According to HSE06 (partly with r2SCAN force constants) + T-matrix and Boltzmann transport, the point defect C_P in zinc-blende gallium phosphide (defects of charge -1 at 1 × 10²⁰ cm⁻³, no scattering by free electrons or holes) (remark: the same calculation in r2SCAN missed its lab check on dopants that give free carriers; the defect's scattering is probably a little low) has an average phonon-defect relaxation rate 1/τ at 0.5 THz, force-constant change only of 0.00089 ns⁻¹, an average phonon-defect relaxation rate 1/τ at 1 THz, force-constant change only of 0.023 ns⁻¹, an average phonon-defect relaxation rate 1/τ at 1.5 THz, force-constant change only of 0.20 ns⁻¹, an average phonon-defect relaxation rate 1/τ at 2 THz, force-constant change only of 1.2 ns⁻¹ and an average phonon-defect relaxation rate 1/τ at 3 THz, force-constant change only of 20 ns⁻¹.
At the r2SCAN + T-matrix and Boltzmann transport level, the point defect S_Si in c-silicon (defects of charge +2 at 1 × 10²⁰ cm⁻³, no scattering by free electrons or holes) (remark: this method missed its lab check on dopants that give free carriers) shows an average phonon-defect relaxation rate 1/τ at 1 THz, force-constant change only of 0.029 ns⁻¹, an average phonon-defect relaxation rate 1/τ at 1.5 THz, force-constant change only of 0.16 ns⁻¹, an average phonon-defect relaxation rate 1/τ at 2 THz, force-constant change only of 0.55 ns⁻¹, an average phonon-defect relaxation rate 1/τ at 3 THz, force-constant change only of 4.0 ns⁻¹, an average phonon-defect relaxation rate 1/τ at 4 THz, force-constant change only of 30 ns⁻¹ and an average phonon-defect relaxation rate 1/τ at 6 THz, force-constant change only of 36 ns⁻¹.